DFT results

Formula  Symmetry  System  Method  Remark  Result  experiment
VCoSi  I-4m2  Ni_{Co} defect, ε_biaxial = -1%, strain plane (001) in the ordered-cell basis, Ni doping level 25%  vdW-DF-cx  -  computed largest Eg near the Fermi energy 0.658 eV; computed E_LUMO − E_HOMO 0.000 eV  -
GaAlBAs3  P3m1  In substituting for Ga, 1 in 9  HSE06@PBE  -  computed largest Eg near the Fermi energy 0.886 eV; computed E_LUMO − E_HOMO 0.886 eV  -
PbFCl  P63/mmc  O_{F} defect, 12.5% O doping  revTPSS  -  total spin moment per cell 1 μ_B; maximum local spin moment 0.693 μ_B  -
GeSiN2O  Cm  Si_{Ge}⁰ defect, 30 atoms/cell  revPBE+D3(BJ)  -  computed largest Eg near the Fermi energy 3.802 eV; computed E_LUMO − E_HOMO 3.802 eV  -
alpha-KBH4  F-43m  (110) surface plane, 9.5 Å thick film  DFT-PBE  -  geometric slab thickness excluding atomic radii 8.966 angstrom; minimum interatomic distance 1.227 angstrom  -
Ta4CoNi  I422  -  EAM (force field)  -  mean atomic volume 15.6 Å³/atom  -
C2/c FeSiO3 clinopyroxene  -  (001) surface plane, 5.0 Å thick film  DFT (LDA)  doubtful: it includes the strain energy of another functional's geometry  surface energy σ 1.32 J m⁻²  -
rock salt ZrN  Fm-3m  Nb_{Zr} defect, 1-in-16 replacement  DFT-PBE  doubtful: it includes the strain energy of another functional's geometry  substitution energy 1.58 eV  -
Na2CrO4  Cmcm  neutral Na vacancy (4-fold site), 28-atom cell  DFT-PBE  -  total spin moment per cell 1 μ_B; maximum local spin moment 0.074 μ_B  -
löllingite-type RuAs2  -  (100) surface plane, 5.4 Å thick film  PET-MAD-S 1.6 (machine-learned potential)  -  surface energy σ 2.08 J m⁻²  -
beta-tin Si  I41/amd  (001) surface plane, 10.5 Å thick film  SevenNet-0 (machine-learned potential)  doubtful  surface energy σ 0.57 J m⁻²  Si (Fd-3m): surface energy = 1.23 J/m² ({111} implied)
ZnTiSb2  R3m  sheet, 2-layer  PBE+D3(BJ)  -  average nearest-neighbor distance 2.649 angstrom; vertical distance between the top and bottom atoms 10.44 angstrom; average interlayer distance d 6.667 angstrom  -
ordered GeS0.2Te0.8  Cm  V_{Te}⁰ defect (site 3 of 4), 30 atoms/cell  rev-vdW-DF2  doubtful  computed largest Eg near the Fermi energy 0.309 eV  -
Al3Sb2As  P3m1  -  SCAN  -  computed band-gap energy 0.64 eV  -
t-Te  -  Sb_{Te} defect, 1-in-27 replacement  PBE+D3(BJ)  doubtful: the k-mesh, or the interpolation on it, may be too coarse  cell parameter a 4.346 angstrom; unit-cell edge length c 6.017 angstrom; avg. dopant–NN distance (2 neighbors) 2.938 angstrom; atomic volume change ΔΩ/Ω0 -0.107 %  -
rock salt ScN  -  (001) surface plane, 8.9 Å thick film  PW91  doubtful: it includes the strain energy of another functional's geometry  surface energy σ 1.17 J m⁻²  -